{"formula": "Mn2Fe4Al2C", "sg": "P4/mmm", "xc": "r2SCAN", "n(Mn 3d) per atom summed over filled states": 5.7, "band center ε_3d − EF of occupied Mn states [eV]": -2.88, "n(Fe 3d) per atom summed over filled states": 6.7, "band center ε_3d − EF of occupied Fe states [eV]": -2.82, "n(Al 3p) per atom summed over filled states": 2.6, "band center ε_3p − EF of occupied Al states [eV]": -3.78}
{"formula": "Y2LaCa", "sg": "P4mm", "xc": "r2SCAN", "volume scaling exponent of the magnetic moment": 0.09, "bulk modulus −V(∂P/∂V) [GPa]": 28.6}
{"formula": "Sc5Si3", "sg": "I4/mcm", "xc": "r2SCAN", "elastic tensor component C11 [GPa]": 204, "elastic tensor component C12 [GPa]": 53.0, "elastic tensor component C13 [GPa]": 47.4, "elastic tensor component C33 [GPa]": 120, "elastic tensor component C44 [GPa]": 31.3, "elastic tensor component C66 [GPa]": 82.9}
{"formula": "TiGeSe6", "sg": "C2/m", "xc": "r2SCAN+rVV10", "selenium 4p band centre (filled states only, valence band top at zero) [eV]": -3.18}
{"formula": "InTlK2Se4", "sg": "I-4", "xc": "r2SCAN + SOC", "electronic band gap at the r2SCAN+SOC level [eV]": 1.25}
{"formula": "Rb2Np3HfO12", "sg": "R-3m", "xc": "r2SCAN+U", "ΔEf [eV/atom]": -2.95}
{"formula": "WAl2O6", "sg": "P4_2/mnm", "xc": "r2SCAN", "V/N [A^3/atom]": 9.6}
{"formula": "Ga4Au3CuY2", "sg": "P-4m2", "xc": "r2SCAN", "shortest Au–Ga bond length [angstrom]": 2.48, "shortest Cu–Ga bond length [angstrom]": 2.51, "shortest Y–Ga bond length [angstrom]": 3.21}